Simulation summary

According to HSE, Li3YAs2 in P-3m1 has a θ_D from the mean sound velocity of 438.1 K.